Simulation summary

r2SCAN ΔSCF on HSE06 geometries predicts that an O atom (bonded to 2 Si at 1.60 to 1.64 Å with an angle of 142°; 2.7 Å from the defect's centre; 1.7 Å into the Si from the interface) at interstitial O (charge 0; 0.1 Å into the Si from the interface) in a stack of SiO2/Si(001) stack compressed biaxially by 1.5% (remark: atoms' shifts narrowly missed their lab check; one small model of the interface; includes this model's interface dipole) has a core-level O 1s binding-energy shift (relative to the mean line inside the amorphous SiO2 without the defect) of -1.33 eV. HSE06 ΔSCF on r2SCAN geometries gives the complex formed by a substitutional Ba impurity at the Hf site and a H interstitial in monoclinic hafnia (charge -1, atom: O with 2 Hf at 1.94 to 2.05 Å and 1 Ba at 2.38 Å, 2.4 Å from the defect) (remark: such values missed their lab check) a core-level O 1s binding-energy shift (relative to the same site in the perfect crystal) of -0.92 eV and a core-level O 1s binding-energy shift (relative to the mean over O's sites in the perfect crystal) of -1.18 eV.